Simulation summary

tetragonal AgS₂Y (P-42₁m, No. 113) by r2SCAN+rVV10 → net spin moment 0.0 Bohr magnetons per atom
cubic NaO₃Re (Pm-3m, No. 221) by r²SCAN (remark: the magnetic order is undecided) → net spin moment 0.0 Bohr magnetons per atom
tetragonal LuMg₄NO₄ (I4/mmm, No. 139) by HSE → net spin moment 0.0 Bohr magnetons per atom
orthorhombic CCd₂Th₃ (Pmmm, No. 47) by r²SCAN → net spin moment 0.0 Bohr magnetons per atom
MgCoAs (P4/nmm) by r²SCAN → net spin moment 0.0 Bohr magnetons per atom
Heusler Co₂MnSn by r²SCAN → net spin moment 1.3 Bohr magnetons per atom; vs expt.: saturation moment per atom = 1.25 μB (L2_1 Heusler, magnetic measurements)
Li3Ge4Br11 (P-1) by r2SCAN+rVV10 → net spin moment 0.0 Bohr magnetons per atom
cubic Br₆Rb₂Se (Fm-3m, No. 225) by r2SCAN+rVV10 → net spin moment 0.0 Bohr magnetons per atom
tetragonal lead metatantalate (P4/m, No. 83) by HSE → net spin moment 0.0 Bohr magnetons per atom
NiAs-type nickel bismuthide by r2SCAN+rVV10 → net spin moment 0.0 Bohr magnetons per atom
monoclinic Ca₂O₆PdTi (P2₁/c, No. 14) by r²SCAN → net spin moment 0.0 Bohr magnetons per atom
hexagonal AlYZn (P-62m, No. 189) by GGA-PBEsol → net spin moment 0.0 Bohr magnetons per atom